r2SCAN predicts that Al3 Hf3 Ni1 Si2 (space group P-62m) has a lightness in the CIE L*a*b* color space of 78, a colour parameter a* of 0.00, a colour coordinate b* of 3 and a CIELAB chroma of 3. r2SCAN gives Sr2IrN2 (space group I4/mmm) a lightness in the CIE L*a*b* color space of 59, a colour parameter a* of 2, a colour coordinate b* of -17 and a CIELAB chroma of 17. r2SCAN gives C5 Sc1 Ta5 (space group C2/m) a lightness in the CIE L*a*b* color space of 74, a colour parameter a* of -2, a colour coordinate b* of 1 and a CIELAB chroma of 2. r2SCAN gives Ge1 Ru3 Ti2 (space group Cmmm) a lightness in the CIE L*a*b* color space of 80, a colour parameter a* of 0.00, a colour coordinate b* of -3 and a CIELAB chroma of 3. r2SCAN predicts that Cu4AgSn (space group F-43m) has a lightness in the CIE L*a*b* color space of 84, a colour parameter a* of 3, a colour coordinate b* of 3 and a CIELAB chroma of 4. r2SCAN gives CuAu6Zn2 (space group C2/m) a lightness in the CIE L*a*b* color space of 88, a colour parameter a* of 7, a colour coordinate b* of 19 and a CIELAB chroma of 20. r2SCAN gives Au1 Cu1 Pd2 Ti1 (space group P2<sub>1</sub>/m) a lightness in the CIE L*a*b* color space of 80, a colour parameter a* of 3, a colour coordinate b* of -3 and a CIELAB chroma of 5. r2SCAN predicts that Mn3Ru4Al (space group Pmmm) has a lightness in the CIE L*a*b* color space of 79, a colour parameter a* of 1, a colour coordinate b* of -2 and a CIELAB chroma of 2. r2SCAN gives Sm2Rh3Ge (space group R-3m) a lightness in the CIE L*a*b* color space of 80, a colour parameter a* of 1, a colour coordinate b* of 2 and a CIELAB chroma of 2. r2SCAN gives Ca1 La2 Rh1 (space group R-3m) a lightness in the CIE L*a*b* color space of 73, a colour parameter a* of 1, a colour coordinate b* of 3 and a CIELAB chroma of 3. r2SCAN predicts that YPdAu2 (space group Fmmm) has a lightness in the CIE L*a*b* color space of 75, a colour parameter a* of 9, a colour coordinate b* of 1 and a CIELAB chroma of 9. r2SCAN gives Ga7 Mg2 Zn2 (space group C2/m) a lightness in the CIE L*a*b* color space of 93, a colour parameter a* of 0.00, a colour coordinate b* of 0.00 and a CIELAB chroma of 0.00. r2SCAN+rVV10 predicts that Br4 Fr2 Tl1 (space group I4/mmm) has a lightness in the CIE L*a*b* color space of 38, a colour parameter a* of -2, a colour coordinate b* of 9 and a CIELAB chroma of 9. r2SCAN gives Al1 Ir1 Ru1 Sc1 (space group F-43m) a lightness in the CIE L*a*b* color space of 75, a colour parameter a* of -7, a colour coordinate b* of 17 and a CIELAB chroma of 19. r2SCAN gives Au1 S2 Ta1 (space group P6<sub>3</sub>/mmc) a lightness in the CIE L*a*b* color space of 71, a colour parameter a* of -5, a colour coordinate b* of 11 and a CIELAB chroma of 12. r2SCAN gives Eu2 Ge2 O1 Sc2 (space group I4/mmm) a lightness in the CIE L*a*b* color space of 69, a colour parameter a* of 4, a colour coordinate b* of 1 and a CIELAB chroma of 4. r2SCAN gives Ge4 Pd5 Rh4 (space group I4/m) a lightness in the CIE L*a*b* color space of 78, a colour parameter a* of 0.00, a colour coordinate b* of 3 and a CIELAB chroma of 3. r2SCAN predicts that Ba3Ag2In9 (space group Immm) has a lightness in the CIE L*a*b* color space of 83, a colour parameter a* of 0.00, a colour coordinate b* of 1 and a CIELAB chroma of 1. r2SCAN gives Ti3Ni2Pd2P4 (space group Pm) a lightness in the CIE L*a*b* color space of 77, a colour parameter a* of 0.00, a colour coordinate b* of 1 and a CIELAB chroma of 1. r2SCAN predicts that C2 Sn1 Ti4 (space group R-3m) has a lightness in the CIE L*a*b* color space of 71, a colour parameter a* of 5, a colour coordinate b* of -5 and a CIELAB chroma of 7. r2SCAN predicts that N6 Nb1 Y5 (space group C2/m) has a lightness in the CIE L*a*b* color space of 43, a colour parameter a* of 7, a colour coordinate b* of -19 and a CIELAB chroma of 20. r2SCAN+rVV10 gives As4 Hg2 Si1 Sn1 (space group I-4) a lightness in the CIE L*a*b* color space of 70, a colour parameter a* of 4, a colour coordinate b* of -1 and a CIELAB chroma of 4. r2SCAN predicts that B1 Ni4 Pr1 (space group P6/mmm) has a lightness in the CIE L*a*b* color space of 82, a colour parameter a* of 0.00, a colour coordinate b* of 5 and a CIELAB chroma of 5. r2SCAN predicts that Ba2RhZn3Sn4 (space group P-4m2) has a lightness in the CIE L*a*b* color space of 80, a colour parameter a* of -1, a colour coordinate b* of 9 and a CIELAB chroma of 9.